First-principles data

AM05 run on monoclinic K2HfZrO6 (space group Cm) (remark: doubtful: it includes the strain energy of another functional's geometry) finished: formation enthalpy = -2.5 eV atom⁻¹
BLYP run on monoclinic Cu4Au4In (space group Cm) (remark: doubtful: it includes the strain energy of another functional's geometry) finished: formation enthalpy = 0.1 eV atom⁻¹